## La5RuTe2 (space group Pbam), (100) surface, ending in La over La and Te
r2SCAN+rVV10 results
outward shift δz of outer La atoms with respect to mid-slab: -0.04 Å

## C5H10N7NaO2 (011) surface (space group P-1, No. 2), terminated by 2 H, with HO beneath
r2SCAN+rVV10 results
outward shift δz of outer H atoms with respect to mid-slab: 0.04 Å

## Ni(O2)2F2 (space group Pca21), (100) surface, ending in O over O and O
r2SCAN+rVV10 results
outward shift δz of outer O atoms with respect to mid-slab: 0.03 Å

## FeV2S4 (100) surface (space group C2/m, No. 12), terminated by half a plane of Fe, with S beneath
DFT (r2SCAN) results
outward shift δz of outer Fe atoms with respect to mid-slab: -0.69 Å

## ZnGeAsP (011) surface (space group I212121, No. 24), terminated by half a plane of As, with Zn beneath
DFT (r2SCAN) results
outward shift δz of outer As atoms with respect to mid-slab: -0.23 Å

## Ti6ON2 (0001) surface (space group P-31m, No. 162), terminated by 3 Ti, with ON2 beneath
DFT (r2SCAN) results
outward shift δz of outer Ti atoms with respect to mid-slab: -0.04 Å

## rock-salt ScAs (space group Fm-3m), (100) surface, ending in ScAs over ScAs
DFT (r2SCAN) results
outward shift δz of outer Sc atoms with respect to mid-slab: -0.11 Å
outward shift δz of outer As atoms with respect to mid-slab: 0.09 Å

## Co2AuGe4 (10-14) surface (space group R-3m, No. 166), terminated by half a plane of Au, with Ge beneath
DFT (r2SCAN) results
outward shift δz of outer Au atoms with respect to mid-slab: -0.75 Å

## alpha-Po (110) surface, terminated by half a plane of Po, with Po beneath
r2SCAN+rVV10 results
outward shift δz of outer Po atoms with respect to mid-slab: -0.31 Å

## NiIr3O6 (11-1) surface (space group P2/m, No. 10), O-terminated, with 2 O beneath
DFT (r2SCAN) results
outward shift δz of outer O atoms with respect to mid-slab: 0.06 Å

## Ba3ScBi3 (100) surface (space group P21/c, No. 14), BaBi-terminated, with Ba beneath
r2SCAN+rVV10 results
outward shift δz of outer Bi atoms with respect to mid-slab: -0.11 Å
outward shift δz of outer Ba atoms with respect to mid-slab: -0.20 Å

## C6H10Cu2N20 (space group P21/c), (010) surface, ending in H over NH2
r2SCAN+rVV10 results
outward shift δz of outer H atoms with respect to mid-slab: -0.72 Å

## YbNi4Cd (100) surface (space group F-43m, No. 216), terminated by half a plane of Yb, with 2 Ni beneath
DFT (r2SCAN) results
outward shift δz of outer Yb atoms with respect to mid-slab: -0.03 Å

## BaAu5 (10-10) surface (space group P6/mmm, No. 191), terminated by half a plane of BaAu, with Au beneath
DFT (r2SCAN) results
outward shift δz of outer Ba atoms with respect to mid-slab: -0.08 Å
outward shift δz of outer Au atoms with respect to mid-slab: -0.06 Å

## SrNi2(AsO4)2 (space group R-3), (01-15) surface, ending in O over 2 O
r2SCAN+U results
outward shift δz of outer O atoms with respect to mid-slab: 0.07 Å

## ordered Sr3BiAs0.5P0.5 (010) surface (space group P21/c, No. 14), terminated by 2 Sr, with Bi beneath
r2SCAN+rVV10 results
outward shift δz of outer Sr atoms with respect to mid-slab: -0.50 Å